Computed values

chalcopyrite AgInSe₂ (space group I4̄2d) was studied in r2SCAN+rVV10, where its minimum anti-site pair energy equals 1.05 eV. Ag2CdSnTe2Se2 (space group Fmm2) was studied in r2SCAN meta-GGA, where its minimum anti-site pair energy equals 0.10 eV. KBiSe2 (space group R-3m) was studied in r2SCAN meta-GGA, where its minimum anti-site pair energy equals 1.12 eV. Within r2SCAN meta-GGA, Ca₂Al₂Ge₃ (space group C2/m) (elements: metals) is found to have a minimum anti-site pair energy of 0.97 eV. Within r2SCAN meta-GGA, CuCd₂GaS₄ (space group I4̄) (elements: metals) is found to have a minimum anti-site pair energy of 0.32 eV. Within r2SCAN+rVV10, CuHg₂GaSe₄ (space group I4̄) (elements: metals) is found to have a minimum anti-site pair energy of 0.20 eV. Within r2SCAN+U+rVV10, MnNbOF₅·4H₂O (space group P2₁) is found to have a minimum anti-site pair energy of 2.39 eV. Within r2SCAN meta-GGA, PtTh₄Te₄ (space group P4/mcc) (elements: metals) is found to have a minimum anti-site pair energy of 1.00 eV.